DFT results

Task: estimate the DFT-PBEsol result for a (010) slab of B33 ZrNi (slab thickness = 4.9 Å).
Answer: work function 3.54 eV

Q: What does TPSS give for a freestanding sheet of Hf$_2$SeS$_3$?
A: The ionization energy is 6.13 eV.

Task: estimate the DFT (LDA) result for a (001) slab of fcc copper (slab thickness = 10.7 Å).
Answer: surface energy 1.96 J/m²
In the lab, Cu (Fm-3m) shows a mean surface energy of 1.78 J/m².

Task: estimate the SevenNet-0 (machine-learned potential) result for AsPV$_2$O$_8$ (Amm2, orthorhombic).
Answer: volume 11.9 Å³ per atom

Task: estimate the r2SCAN+rVV10 result for the point defect Sr$_{\mathrm{K}}$ in KPd$_2$O$_3$ (R$\bar{3}$m, rhombohedral) (1 out of 8) (remark: doubtful: it includes the strain energy of another functional's geometry).
Answer: substitution energy -1.91 eV

Task: estimate the PET-OMat-S (machine-learned potential) result for Hf$_2$ZrCN$_2$ (P$\bar{3}$m1, trigonal).
Answer: volume 12.1 Å³ per atom

Task: estimate the SevenNet-l3i5 (machine-learned potential) result for the (11-20) surface of anti-CdI2-type Ti2O (P-3m1) (8.9 Å film).
Answer: surface energy 1.40 J/m²

Q: What does DFT-r2SCAN give for W$_3$Ru$_3$Al$_2$Si (P$\bar{6}$, hexagonal)?
A: The calculated band gap is 0.00 eV.

Q: What does vdW-DF-cx give for a freestanding sheet of HfSn$_2$S$_5$Se (Cm, monoclinic) (1-layer-thick film)?
A: The electron affinity is 5.70 eV.

Task: estimate the DFT-PBEsol result for a (111) slab of cuprite cuprous oxide (slab thickness = 9.8 Å).
Answer: electron affinity 4.31 eV
Experiment gives Cu2O (cuprite, Pn-3m) an electron affinity of 3.3 eV (approximate).

Q: What does DFT-PBEsol give for Sc$_4$InN$_5$ (I4/m, tetragonal)?
A: The lattice constant a is 7.140 Å, the lattice constant c is 4.501 Å, the density is 5.278 g/cm³, the mean distance to the nearest neighbour is 2.192 Å and the mean distance from In to its 6 nearest neighbours is 2.310 Å.

Task: estimate the DFT-PBE result for the point defect Li$_{\mathrm{Al}}^{0}$ (site 2 of 2) in Pd$_3$Li$_3$Al$_2$ (Pmm2, orthorhombic) (simulation box of 32 atoms).
Answer: density of states within about 0.4 eV of the Fermi level 0.393 states/eV per atom

Q: What does EAM (force field) give for a (100) slab of CoCu (C2/m, monoclinic) (slab thickness = 4.0 Å)?
A: The surface energy is 1.72 J/m².

Task: estimate the DFT-PBE result for Ti2SnGeO8 (P-1).
Answer: electron effective mass 1.08 electron masses

Q: What does DFT-PBEsol give for Mo (Im-3m)?
A: The density of states within about 0.4 eV of the Fermi level is 0.664 states/eV per atom.

Task: estimate the DFT-r2SCAN result for LuThAl$_6$ (P$\bar{6}$m2, hexagonal).
Answer: formation energy -0.42 eV per atom

Task: estimate the DFT-PBE result for a freestanding sheet of Hf$_3$S$_4$Se$_2$.
Answer: lattice constant a 3.688 Å, lattice constant b 19.16 Å and height between the outermost atoms 3.069 Å

Task: estimate the RPBE result for a neutral P vacancy in AlBNP (P-6m2) (48-atom cell).
Answer: net spin moment of the cell 0.923 μB and largest spin moment on one atom 0.141 μB

Q: What does DFT-r2SCAN give for HgZn3Te2Se2 (Cm)?
A: The electron effective mass is 0.09 electron masses.

Task: estimate the DFT-r2SCAN result for the point defect Ta$_{\mathrm{Ti}}$ in C54 titanium digermanide (x_Ta = 25%).
Answer: density of states within about 0.4 eV of the Fermi level 0.307 states/eV per atom

Task: estimate the MACE-MPA-0 (machine-learned potential) result for HfSn3Ge2Si2O16 (P1).
Answer: bulk modulus 14 GPa

Q: What does DFT-PBEsol give for a thin film exposing the (11$\bar{2}$0) face of tantalum nitride (roughly 7 Å in thickness, outermost Ta sites occupied by V) (remark: doubtful)?
A: The density of states within about 0.2 eV of the Fermi level is 0.388 states/eV per atom and the largest spin moment on one atom is 1.254 μB.

Q: What does DFT-PBE give for N substituting for C (site 1 of 5) in Hf3Ta3BC5 (P1) (1 in 15)?
A: The density of states within about 0.4 eV of the Fermi level is 0.261 states/eV per atom.

Q: What does PBE+D3(BJ) give for a freestanding sheet of SnCuO$_2$ (P4mm, tetragonal) (1-layer-thick film)?
A: The mean distance to the nearest neighbour is 2.023 Å, the height between the outermost atoms is 1.567 Å and the lattice constant a is 3.821 Å.

Q: What does PBE+D3 give for the point defect S$_{\mathrm{Zn}}^{0}$ (next to 1 S and 3 Se) in Zn$_2$SSe (R3m, rhombohedral) (simulation box of 28 atoms)?
A: The calculated widest gap near the Fermi level is 1.351 eV and the calculated gap between filled and empty levels is 1.351 eV.

Q: What does PBE0@PBE give for a (001) slab of lanthanum niobate (I4$_1$/a, tetragonal) (slab thickness = 8.8 Å)?
A: The electron affinity is 1.82 eV.

Q: What does DFT-PBEsol give for the point defect Va$_{\mathrm{Na}}^{0}$ in NaLiNb$_2$O$_6$ (R3, rhombohedral) (simulation box of 40 atoms)?
A: The calculated widest gap near the Fermi level is 2.965 eV and the calculated gap between filled and empty levels is 0.000 eV.

Q: What does DFT-PBE give for SnGeC$_2$ (R3m, rhombohedral)?
A: The elastic constant C44 is 92.92 GPa.

Task: estimate the PET-MAD-S 1.6 (machine-learned potential) result for TiWN (P3m1).
Answer: lowest optical phonon at the zone centre (negative if imaginary) 106.5 cm⁻¹

Task: estimate the PBE+D3(BJ) result for the point defect Va$_{\mathrm{Se}}^{0}$ (site 1 of 5) in Ti$_2$Pt$_3$Se$_{10}$ (P$\bar{3}$m1, trigonal) (45-site supercell, all Δμ = 0 relative to the elemental phases).
Answer: formation energy 2.32 eV

Task: estimate the HSE06@PBE result for a (100) slab of In$_2$GaP$_3$ (I$\bar{4}$m2, tetragonal) (slab thickness = 6.1 Å).
Answer: ionization energy 5.57 eV

Task: estimate the DFT (LDA) result for a freestanding sheet of Pt$_3$Se$_4$Te$_2$ (P3m1, trigonal) (N = 2 layers) (remark: doubtful).
Answer: density of states within about 0.2 eV of the Fermi level 0.285 states/eV per atom